low-density a-InGaZnO$_{4}$ (ρ = 4.75 g/cm³), O atom (neighbours Ga at 1.83 Å (which has 4 O), Zn at 2.03 Å (4 O), In at 2.08 Å (4 O); 2.61 Å from the defect) at interstitial H (charge -1; as H on metal; nearest metals Zn at 1.7 Å, In at 2.1 Å, Zn at 2.9 Å, In at 2.9 Å and Ga at 3.3 Å)
functional: HSE06 on r²SCAN geometries
remark: such values missed their lab check; a learned potential made the glass; usually not the lowest form at this charge
¹⁷O quadrupolar coupling constant C_Q: 5.43 MHz
EFG tensor asymmetry: 0.37